Computed values

[PBE] antifluorite potassium telluride(1 1 1) slab, 9.5 Å thick film: calculated Eg^dir = 2.121 eV